DFT results

Q: What does ωB97M(2)//PBE0-D3(BJ) give for the gas-phase reaction AlMe2Cl(PH3) → AlMe2Cl + PH3 (remark: this method missed its lab check)?
A: The bond dissociation enthalpy at 298 K is 46.3 kJ/mol.

Task: estimate the LDA result for wurtzite AlN with Zn on 16.7% of the cation sites and Si on 16.7% of the cation sites ((0001) film at +2% biaxial strain, one quasi-random Al32Zn8Si8N48 cell, single domain) (remark: not checked against measurements).
Answer: piezoelectric constant e33 1.71 C/m², piezoelectric constant e31 -0.45 C/m², piezoelectric constant e15 -0.23 C/m² and piezoelectric constant e31,f of a clamped film -1.01 C/m²

Q: What does r2SCAN+rVV10 give for the reaction O-H* + SiH(NMe2)3 → O-SiH(NMe2)2* + HNMe2 (first ligand exchange) on OH-covered wurtzite ZnO(0001) with 5.6 bridging OH groups per nm² (1.08 nm² cell) (remark: this method missed its lab check on barriers; a higher saddle may lie on the way; the polar slab has an unscreened field)?
A: The activation barrier (from the adsorbed state) is 0.81 eV, the transition-state energy (relative to the separated reactants) is -0.55 eV, the reverse barrier (from the adsorbed products) is 0.16 eV and the overall barrier (largest rise from any state to a later one, desorption included) is 1.34 eV.

Task: estimate the r2SCAN+rVV10 result for a C atom (in C5O5W; bonded to O and W; one of 3 alike) of reacted W(CO)6 (split into C5O5W (on W) and CO (on W)) on bare W(110) (coverage 0.88 per nm²) (remark: other products may be lower).
Answer: bond length C-O 1.14 Å, bond length C-W 2.02 Å and height above the adsorbate-free surface's top heavy atom 3.7 Å

Task: estimate the HISS result for O-site F in amorphous Ga-Zn mixed oxide ([Ga]:[Zn] = 1:5) (at an O site originally bonded to Zn at 1.93 Å, Zn at 1.95 Å, Zn at 1.95 Å, Zn at 2.02 Å) (remark: a learned potential made the glass; not checked against measurements; one site in one model; the ion has left its site, so it's more like an interstitial near a neutral vacancy).
Answer: transition level below conduction band (+1/-1) 0.11 eV

Task: estimate the DD-PBE0 on HSE06 geometries result for Li$_{Zn}$ in InGaZnO$_{4}$ [P2/m, #10] (Ga and Zn ordered in rows, charge +1, spin 1, about C1 symmetry, nucleus: Li with 5 O at 1.90 to 2.30 Å, part of the defect, 1.97 Å from the atom with the most spin).
Answer: isotropic ⁷Li hyperfine coupling a -3.19 MHz, axial ⁷Li hyperfine coupling b (A∥ = a + 2b) 1.46 MHz, quadrupole coupling eQVzz/h of ⁷Li -0.14 MHz and net spin on the atom (in its Voronoi cell) -0.010 electrons

Q: What does r²SCAN give for As$_{Si}$ in beta-Si$_{3}$N$_{4}$ (charge -1, atom: N with 2 Si at 1.62 Å, 1.8 Å from the defect)?
A: The Bader charge of N (ground state) is -2.21 e and the change in the Bader charge of N (from the perfect crystal) is 0.10 e.

Q: What does DD-PBE0 on HSE06 geometries give for Cl$_{Si}$ in Si (charge +2, spin 1/2, about C2v symmetry, nucleus: Si with 4 Si at 2.35 to 2.37 Å, 3.54 Å from the atom with the most spin, mean of 2 alike) (remark: the isotropic part lacks core polarization)?
A: The isotropic ²⁹Si hyperfine coupling a is -12.9 MHz and the axial ²⁹Si hyperfine coupling b (A∥ = a + 2b) is -0.97 MHz.

Q: What does ωB97M-V//r2SCAN+rVV10 give for TiI4 on amorphous SiO2 with 4.1 OH/nm² (molecularly adsorbed at 0.69 per nm²) (remark: the same calculation in r2SCAN+rVV10 missed its lab check; one small patch, and a learned potential made the glass; the surface is metastable, as it has a lower form)?
A: The adsorption energy (negative if bound) is -0.91 eV.

Task: estimate the DD-PBE0 on r2SCAN geometries result for an extra Na atom in organosilicate glass (SiCOH) with CH2 as a quarter of its bridges (Fermi level at mid-gap) (remark: not checked against measurements; the glass is a bond-switching model).
Answer: most stable charge state 1 e

Task: estimate the RPBE + defect scattering theory result for Pt on Ni's site in Ni2Si [Pnma] (the 4c Ni site whose nearest neighbor is Si at 2.32 Å) (remark: not checked against measurements).
Answer: residual resistivity in the dilute limit (averaged over directions) 4.28 μΩ cm per at.%

Task: estimate the harmonic transition-state theory on optB88-vdW//rev-vdW-DF2 result for the reaction Rh(EtCp)(cod)* → Rh(cyclo[CH2CH2CHCHCH2CHCHCH])(EtCp)* + H* on Rh(111) (cod: 1,5-cyclooctadiene) (remark: the same calculation in rev-vdW-DF2 missed its lab check on barriers).
Answer: log10 of the forward rate constant in s⁻¹ (200 °C) 7.0, log10 of the forward rate constant in s⁻¹ (300 °C) 8.0, log10 of the forward rate constant in s⁻¹ (400 °C) 8.7, log10 of the backward rate constant in s⁻¹ (300 °C, per site at unit coverages) -6.4 and log10 of the reaction probability per collision from the gas (300 °C) 0.0

Task: estimate the r2SCAN-D4//ωB97X-D3(BJ) result for gaseous AsCl (name: arsenic monochloride) (remark: not checked against measurements).
Answer: vertical ionization energy 9.14 eV, adiabatic ionization energy 9.05 eV, vertical electron affinity 1.10 eV, adiabatic electron affinity 1.23 eV and anion vertical detachment energy 1.34 eV

Q: What does r2SCAN+rVV10 give for the reaction Al* + 3 F* + 2 H(Me2amd)(g) → Al vacancy + AlF(Me2amd)2(g) + 2 HF(g) (Me2amd = N,N'-dimethylacetamidinate) at a top Al atom (originally bonded to 5 F) on fivefold-coordinated site on the α-AlF$_{3}$ (01-12) surface (1.92 nm² cell) (remark: this method missed its lab check on which materials etch)?
A: The overall reaction energy per atom removed is 5.89 eV.

Q: What does r²SCAN give for a C$_{O}$-Si$_{Hf}$ pair in polar orthorhombic HfO$_{2}$ [Pca2$_{1}$, #29] (in its lowest form at each charge) (remark: its two charges lie on unlike sites or axes; not checked against measurements)?
A: The transition level above valence band (+2/+1) is 2.26 eV, the pressure coefficient of the transition level's height above the valence band (+2/+1) is -5 meV/GPa and the pressure coefficient of the transition level's depth below the conduction band (+2/+1) is 16 meV/GPa.

Q: What does transition-state theory on optB88-vdW//r2SCAN+rVV10 give for tetraisopropoxohafnium adsorbed on bare TiSi$_{2}$ (C54) (001) (1.57 nm² cell) (remark: not checked against measurements; includes a rearrangement of the surface; the slab has a lower form)?
A: The Arrhenius activation energy of molecular desorption (250 °C) is 4.02 eV, the log10 of the rate constant of molecular desorption in s⁻¹ (150 °C) is -24.7, the log10 of the rate constant of molecular desorption in s⁻¹ (250 °C) is -15.5, the log10 of the rate constant of molecular desorption in s⁻¹ (350 °C) is -9.3 and the log10 of the rate constant of molecular desorption in s⁻¹ (450 °C) is -4.9.